When orthorhombic Pt$_{2}$MgCa$_{2}$ (Immm) is calculated with DFT (PBEsol), the mean atomic volume is 21.5 Å³ per atom.
We ran vdW-DF2 on a sheet of Nb3WSe8 (Cm) (2 layers) and found that its DOS near E$_{F}$ (about ±0.2 eV) is 0.577 states/eV per atom.
When triclinic W$_{7}$TiO$_{16}$ (P1) is calculated with DFT (r2SCAN), the formation enthalpy is -1.97 eV per atom.
We ran r2SCAN+D3(BJ)-ATM on S-site P (next to 3 Cu and 1 Ge) in orthorhombic Cu$_{2}$GeS$_{3}$ (Imm2) (sublattice concentration 1/15) and found that its DOS near E$_{F}$ (about ±0.4 eV) is 0.198 states/eV per atom.
When the (110) surface of tetragonal BiAu$_{2}$Mg (P4/mmm) (9.7 Å thick layer) is calculated with DFT (PBEsol), the DOS near E$_{F}$ (about ±0.2 eV) is 0.335 states/eV per atom.
When Ni3Cu5 (Fmmm) is calculated with DFT (r2SCAN), the lattice parameter along the a axis is 4.991 Å, the b is 7.067 Å, the cell parameter along the c axis is 10.01 Å, the ρ$_{calc}$ is 9.294 g/cm3, the average nearest-neighbor distance is 2.485 Å and the average distance between Ni and its 12 nearest neighbours is 2.497 Å.
When orthorhombic Al$_{3}$Rh (Pnma) is calculated with DFT (PBEsol), the DOS near E$_{F}$ (about ±0.4 eV) is 0.286 states/eV per atom.
We ran rev-vdW-DF2 on hexagonal GaB$_{5}$N$_{6}$ (P$\bar{6}$2m) and found that its conduction-band effective mass is 0.98 m_0.